Mo2SSe3 (P3m1) by PBE+D3(BJ) → lattice parameter a 3.245 angstrom, lattice constant c 12.57 angstrom, ρ_calc 6.677 g/cc, mean nearest-neighbor separation 2.486 angstrom
ordered Ta0.375Nb0.625N (P3m1, no. 156), +1.5% biaxial strain in the (0001) plane by r2SCAN meta-GGA → lattice parameter a 2.992 angstrom, lattice constant c 22.94 angstrom, ρ_calc 10.45 g/cc, mean nearest-neighbor separation 2.241 angstrom, d_min(Nb–first shell) 2.242 angstrom, d_max from Nb to its first coordination shell 2.254 angstrom
In3GaAlSb5 (Cm), +1.5% uniaxial strain along [100] by DFT (PBE) → lattice parameter a 15.40 angstrom, b-axis length 4.563 angstrom, lattice constant c 11.22 angstrom, ρ_calc 5.111 g/cc, mean nearest-neighbor separation 2.758 angstrom, d_min(Ga–first shell) 2.717 angstrom
LiZnC12 (P6/mmm, no. 191), +0.8% biaxial strain in the (11-20) plane by DFT (PBE) → lattice parameter a 4.321 angstrom, lattice constant c 11.88 angstrom, ρ_calc 1.880 g/cc, mean nearest-neighbor separation 1.704 angstrom, d_min(C–first shell) 1.433 angstrom, d_max from C to its first coordination shell 1.439 angstrom
Ta2TiVC4 (C2/m, no. 12), +1% uniaxial strain along [010] by DFT (PBEsol) → lattice parameter a 10.08 angstrom, b-axis length 3.105 angstrom, lattice constant c 5.312 angstrom, ρ_calc 10.31 g/cc, mean nearest-neighbor separation 2.147 angstrom, d_min(V–first shell) 2.127 angstrom
NiCuIn (P3m1, no. 156) by DFT-LDA → lattice parameter a 4.212 angstrom, lattice constant c 5.227 angstrom, ρ_calc 9.806 g/cc, mean nearest-neighbor separation 2.545 angstrom
ZrTiN2O (Cm, no. 8), at 5 GPa by DFT (PBEsol) → lattice parameter a 13.03 angstrom, b-axis length 3.155 angstrom, lattice constant c 7.925 angstrom, ρ_calc 5.729 g/cc, mean nearest-neighbor separation 2.019 angstrom, d_min(N–first shell) 1.915 angstrom
rock-salt lead selenide (Fm-3m, no. 225), +1% biaxial strain in the (111) plane by DFT (PBE) → lattice parameter a 6.239 angstrom, ρ_calc 7.829 g/cc, mean nearest-neighbor separation 3.119 angstrom, d_min(Se–first shell) 3.119 angstrom, d_max from Se to its first coordination shell 3.119 angstrom, (111) out-of-plane strain -1.009 %; vs measured: unstrained PbSe (cubic, Fm-3m): a = 6.122 Å; unstrained PbSe (rock salt, Fm-3m): density 8.3 g/cm³ (300 K)